Calculated properties

FeSi-type RuSi [P213], interstitial Ni, with the pure elements as reservoirs by r2SCAN with HSE06 band edges (remark: an unsure finite-size correction; a lower state may be missing; not checked against measurements) → defect formation energy with E_F halfway between the VBM and CBM 2.77 eV, defect charge state q (E_F at midgap) 0.00 e
a rearranged form of amorphous Al2O3 with OH, after replacing 5.4 OH per nm² by F, 1.11 nm² cell by r2SCAN+rVV10 (remark: a rebuilt layer, which a real surface needn't reach; from a provisional projection; one patch of a glass that a learned potential made) → back-bond strength as mean ICOHP before modification, Al–O bonds that stay intact at surface Al bonding to 1 added F -5.59 eV, mean ICOHP of the intact Al–O back bonds after modification, for surface Al bonded to 1 added F -5.59 eV
aqueous [Ga(C5H7O2)(OH)(H2O)3]⁺, octahedral, singlet, ligand bound by 2 carbonyl O; ligand, in any protonation state: acetylacetonate by ωB97M-V/SMD//B3LYP-D4 with no outer waters → IAO partial charge of Ga 1.32 e, intrinsic atomic orbital charge on the acetylacetonate ligand -0.37 e, net charge of the coordinated OH group in the intrinsic atomic orbital basis -0.56 e, average intrinsic atomic orbital (IAO) charge per coordinated water molecule 0.21 e, highest IAO charge on any H atom 0.442 e
silicon (Si), F–C complex (F_i–C_Si), in its lowest form at each charge by DD-r2SCAN → lowest eigenvalue of the elastic dipole tensor in charge state +1, with the Fermi level at the VBM (positive for lattice expansion) -12.0 eV, intermediate principal component of the defect elastic dipole in charge state +1, Fermi energy at the valence-band maximum, positive for a defect that expands the host -11.2 eV, highest principal component of the elastic dipole tensor, P_max (charge state +1, Fermi level at the valence band maximum, positive for expansion of the host) 0.8 eV
Al(CH3)3 + RuCl2(CO)3 → Al(CH3)3Cl + RuCl(CO)3 reaction with all species adsorbed on Al-terminated RuAl(100) by rev-vdW-DF2 (remark: this method missed its lab check; no saddle, as the path falls straight to the products; the top lies below the separated reactants or products) → energy of the highest point on the proposed path relative to the reactants adsorbed separately -0.09 eV
In at the Σ17 (410)[001] symmetric tilt grain boundary in fcc Cu, one solute atom per 0.79 nm² by r2SCAN meta-GGA (remark: this method missed its lab check) → min E_seg vs. substitutional solute in bulk Cu (E_seg < 0: segregation favored) -1.13 eV
aqueous cleavage of the Si-O bond of Si(CH3)3-OSiH3 (a cluster model of a low-k organosilicate) by NH2OH (by its O), 3 further explicit waters, etchant at 1 mol/L, associative path by ωB97M-V/C-PCM//B3LYP-D4 (remark: this method missed its lab check) → Δ‡G at 25 °C (greatest increase from the reactants or any preceding local minimum) 131.9 kJ mol⁻¹, log10 of the Eyring rate constant per bond (s⁻¹) at 25 °C and 1 M etchant -10.3
transition state of the gas-phase reaction Mo(cyclo[CH2CHCHCHCHCHCH])(CO)2 + Si(OH)(NH2)3 → MoH(cyclo[CH2CHCHCHCHCHCH])(OSi(NH2)3)(CO)2, singlet path; second reactant: a molecular model of a silanol on nitride; surface modeled: silicon nitride by ωB97X-D3(BJ) → imaginary frequency ν‡ (absolute value) 1073 cm⁻¹, Σq_Hirshfeld (atoms of reactant 1) 0.23 e
IGZO (InGaZnO4) [P2/m], N–N complex (NO–NO), Ga and Zn ordered in rows, charge +3, C1 symmetry, local vibrational mode: the only one found about its light atoms, mainly a stretch of N-N by PBEsol at r2SCAN's lattice (remark: its lab check passed, but had no case like this; further local modes may be missing) → harmonic wavenumber 1839 cm⁻¹
the gas-phase dissociation CuCp(N2) → Cu(N2) + Cp by B2GP-PLYP-D3(BJ)//ωB97X-D3(BJ) (remark: not checked against measurements; a ligand is only loosely held, with no true bond) → bond dissociation energy (BDE) at 0 K 3.57 eV
molybdenum (Mo) [Im-3m], vacancy-trapped bromine, Br next to 14 Mo, including the vacancy's formation, Br taken from Br2 gas by PBEsol on rescaled r2SCAN geometries (remark: not checked against measurements) → energy of solution ΔE_sol (ZPE not included) 2.67 eV, energy of dissolution (r2SCAN ZPVE included) 2.68 eV
graphite(0001), one impact of a neutral 30 eV Ar atom, incident along the normal, aimed at a point 0.1 Å from the highest C atom, on a line that passes 0.10 Å from C at the top and 1.36 Å from C at the top, slab at 0 K, depths below the host's highest atom, negative above it by r2SCAN molecular dynamics (remark: one trajectory, not a mean) → projectile–nearest-atom separation at 1.1 fs 3.42 Å, projectile–nearest-atom separation at 6.5 fs 2.77 Å, projectile–nearest-atom separation at 12 fs 2.14 Å, projectile–nearest-atom separation at 17.9 fs 1.62 Å, projectile–nearest-atom separation at 22.5 fs 1.45 Å, projectile–nearest-atom separation at 29.4 fs 1.66 Å